{"formula": "a bilayer of HfSSe (Se-Hf-S from the bottom) on GaSe in AbbA BcA stacking", "case": "sites lettered from the bottom, anions in capitals, strained to a common lattice", "xc": "r2SCAN+rVV10", "remark": "not checked against measurements", "calculated VBM–CBM gap [eV]": 1.02}